Cu at the Σ7 (321)/[-111] symmetric tilt GB in bcc Mo, substituting for Mo 2.0 Å from the boundary plane, one solute atom per 0.93 nm²
functional: r2SCAN
remark: this method missed its lab check
E_seg relative to a substitutional site in bulk Mo (negative if bound): -0.44 eV

Re segregant at the Ti-terminated Mo(110)/TiN(111) coincidence interface, substituting on the most open Mo site, one solute atom per 0.98 nm², matched at 14:13 surface cells, rotated by 0.8°, TiN strained by 0.2% and -2.7%
functional: r2SCAN
remark: not checked against measurements; an idealized interface, with no sites tried inside the TiN
E_seg relative to a substitutional site in bulk Mo (negative if bound): -0.27 eV

tungsten at the coincidence-lattice interface of molybdenum (110) with the (0001) face of β-phase Si3N4, substituting on the most compressed Mo site, one solute atom per 1.05 nm², matched at 15:2 surface cells, rotated by 19.5°, Si3N4 strained by 3.6% and 1.5%
functional: r2SCAN
remark: not checked against measurements; an idealized interface, with no sites tried inside the Si3N4
E_seg relative to a substitutional site in bulk Mo (negative if bound): 0.11 eV

P at the coincidence interface of Mo(110) with bcc Ta(110), one solute atom per 0.63 nm², matched at 9:8 surface cells, rotated by 19.5°, Ta strained by 1.1% and 1.1%
functional: r2SCAN
remark: not checked against measurements; an idealized interface, with no sites tried inside the Ta; an atom of the conductor has entered the other material
E_seg at the most favorable segregation site, relative to a substitutional site in bulk Mo (negative if bound): -1.98 eV

tungsten segregated at the Mo(110)∥N-terminated wz-AlN(000-1) coincidence interface, substituting on the most compressed Mo site, one solute atom per 0.84 nm², matched at 6:5 surface cells, rotated by 19.5°, AlN strained by 1.4% and -0.6%
functional: r2SCAN
remark: not checked against measurements; an idealized interface, with no sites tried inside the AlN
E_seg relative to a substitutional site in bulk Mo (negative if bound): 0.34 eV

Ta segregant at the N-terminated Mo(110)/WC-type TaN(0001) coincidence interface, substituting on the most open Mo site, one solute atom per 1.05 nm², matched at 15:14 surface cells, rotated by 0.4°, TaN strained by 1.4% and -0.7%
functional: r2SCAN
remark: not checked against measurements; an idealized interface, with no sites tried inside the TaN
E_seg relative to a substitutional site in bulk Mo (negative if bound): 0.09 eV

Co at the Mo/SiO2 coincidence phase boundary, (110) plane of Mo against the O-terminated (0001) plane of α-quartz SiO2, one solute atom per 1.19 nm², matched at 17:6 surface cells, rotated by 4.7°, SiO2 strained by -0.9% and -4.3%
functional: r2SCAN
remark: not checked against measurements; an idealized interface, with no sites tried inside the SiO2; the partner has distorted
E_seg at the most favorable segregation site, relative to a substitutional site in bulk Mo (negative if bound): -0.88 eV

Re at the coincidence-site interface formed by Mo(110) and 3C-SiC(111) with Si termination, substituting for Mo 3.1 Å from the interface plane, one solute atom per 0.84 nm², matched at 6:5 surface cells, rotated by 19.5°, SiC strained by 2.3% and 0.2%
functional: r2SCAN
remark: not checked against measurements; an idealized interface, with no sites tried inside the SiC
E_seg relative to a substitutional site in bulk Mo (negative if bound): -0.18 eV